Computed values

Calculations on rock-salt HoAs with PBEsol, quasi-harmonic to first order yield an average linear thermal expansion coefficient from 300 to 1000 K calculated with PBEsol of 10.0 ×10⁻⁶ K⁻¹, a PBEsol coefficient of linear thermal expansion (CLTE) at 300 K, averaged over the three axes of 9.8 ×10⁻⁶ K⁻¹, a GGA-PBEsol mean Grüneisen coefficient at 300 K of 1.44 and a thermal pressure coefficient αK_T at 300 K (PBEsol) of 2.47 MPa/K. Calculations on Pb3Zn17S17 [P3m1, trigonal] with r²SCAN yield a density ρ of 4.94 g/cm^3, a decomposition energy ΔEd (compound minus competing phases) of 16 meV/atom, a cohesive energy Ec of 3.15 eV per atom and a D(EF) of 0.05 per eV per atom. With HSE06, we obtain for ZnIn2Te4 [I-42m, tetragonal] a theoretical band gap of 1.4 eV. In experiments on ZnIn2Te4 (β, chalcopyrite type), the band gap is 1.4 eV. With r²SCAN, we obtain for Ba2RhH4 [I4/mmm, tetragonal] a heat of formation of -0.6 eV per atom. With r²SCAN with the coupling to phonons, we obtain for Sr2RhIr4B4 [Fmmm, orthorhombic] an electronic heat capacity coefficient γel (r2SCAN functional) of 18.93 mJ/(mol K²). Calculations on Li2BaPt [Pmmn, orthorhombic] with r²SCAN yield an average interband ε2 from 800 to 2500 nm of 34.6, a volume-normalized absorption cross-section of a small spherical particle in water, averaged over λ = 700–1350 nm of 6.0 μm² per μm³ and a volume-normalized absorption cross-section of a small spherical particle in water, averaged over λ = 400–700 nm of 32.1 μm² per μm³. With r²SCAN, we obtain for SrS2 [P4/mbm] an isochoric thermal pressure coefficient γV at 300 K from r²SCAN of 2.30 MPa/K and a (∂T/∂P)_S at 300 K (r2SCAN) of 8.6 K/GPa. Calculations on CsSbSe2 [P2_1/c, monoclinic] with HSE06 yield a theoretical band gap of 1.9 eV. Calculations on HgZnI4 [P21/m] with vdW-DF-cx yield a heat of formation of -0.4 eV per atom. Calculations on Ag2HgI4 [I-4, tetragonal] with TASK yield a theoretical difference between the minimum direct gap and the fundamental gap with the TASK functional of 0.00 eV. With GGA-PBE, we obtain for Ca2Cu2I [P-6m2] a heat of formation of -0.6 eV per atom. With LDA, we obtain for AlB2-type NbB2 [P6/mmm, hexagonal] a TDDFT reflectance at 58.4 nm of 35.2 %, a TDDFT reflectance at 30.4 nm of 3.11 %, a 1/α at 58.4 nm (TDDFT) of 7.7 nm and a 1/α at 30.4 nm (TDDFT) of 8.6 nm. Calculations on LiGaAl [I4mm, tetragonal] with r²SCAN yield a V/N of 16 Å3/atom. With r²SCAN, we obtain for LaThB2N2 [P21/m] a density ρ of 8.42 g/cm^3, a decomposition energy ΔEd (compound minus competing phases) of 25 meV/atom, a cohesive energy Ec of 6.61 eV per atom and a D(EF) of 0.18 per eV per atom. With r²SCAN, we obtain for GdReH4 [Cmcm] a magnetic moment per atom of 0.0 μ_B/atom. With r²SCAN+rVV10, we obtain for CaIn5N2 [P-3m1, trigonal] a heat of formation of -0.4 eV per atom.